| compound | symmetry | functional | remark | net magnetic moment μ [μB per atom] | measured |
|---|---|---|---|---|---|
| Ag8InAl7S16 | No. 82 | r2SCAN | - | 0.00 | - |
| AuAs2 | No. 15 | r2SCAN | - | 0.00 | - |
| Al7W8MoO32 | Cm | r2SCAN+U | - | 0.00 | - |
| NaZr2S4 | No. 166 | r2SCAN | - | 0.00 | - |
| ZrTi3N | No. 8 | r2SCAN | - | 0.00 | - |
| Sc6Bi5Te | No. 12 | r2SCAN+rVV10 | - | 0.00 | - |
| Li15Sn4 | I-43d | r2SCAN | - | 0.00 | - |
| Ge2Te | No. 63 | rVV10 | - | 0.00 | - |
| BaZnOSe | No. 186 | r2SCAN | - | 0.00 | - |
| Pt6ZnIn | No. 225 | r2SCAN | - | 0.00 | - |
| stannite CuZn2GaSe4 | I-42m | HSE06+D3 | - | 0.00 | - |
| CaBPO5 | P3121 | r2SCAN | - | 0.00 | - |
| Sb2Te3 | No. 164 | r2SCAN+D4 | - | 0.00 | - |
| CaGeO3 | No. 14 | r2SCAN | - | 0.00 | - |
| Sr3WN3 | P63/m | r2SCAN | - | 0.00 | - |
| B1 YSb | - | r2SCAN+rVV10 | - | 0.00 | - |
| Ni5GaAl2 | No. 139 | r2SCAN | - | 0.00 | - |
| CaIn2 | No. 194 | r2SCAN | - | 0.00 | - |
| β-Ga2O3 | C2/m | r2SCAN+rVV10 | - | 0.00 | - |
| Au8Ga | No. 139 | r2SCAN | - | 0.00 | - |
| Lu2Se3 | No. 70 | r2SCAN | - | 0.00 | - |
| Cu4Al4(SO4)7(SeO4) | No. 8 | r2SCANh | - | 0.00 | - |
| α-MnB2O4 | - | r2SCAN+U | - | 0.00 | - |
| PdRhO2 delafossite | - | r2SCAN | - | 0.00 | - |
| Cs2UO4 | I4/mmm | r2SCAN+rVV10 | - | 0.00 | - |
| BiSeBr | No. 62 | r2SCAN+rVV10 | - | 0.00 | - |
| 2H-CuAlO2 | No. 194 | PBEsol | - | 0.00 | - |
| SmCo4B | No. 191 | r2SCAN | 4f moments left out; the magnetic order is undecided | 0.73 | saturation moment per atom 0.537 μB |
| Ba2Zr7O16 | No. 148 | HSE06 | - | 0.00 | - |
| RuPt15Si8 | F-43m | r2SCAN | - | 0.00 | - |
| In3BiTe | No. 156 | r2SCAN+rVV10 | - | 0.00 | - |
| CuCrAs2S6 | No. 15 | r2SCAN+rVV10 | the magnetic order is undecided | 0.30 | - |